Simulation summary

crystal  symmetry  system  measured  functional  calculated band gap [eV]
LaRhSi2  P21/m  (100) facet, 8.8 Å slab  bulk LaRhSi2 (oC16 (CeNiSi2 type), Cmcm): band gap = 0 eV (a metal, no gap)  DFT-r2SCAN  0.00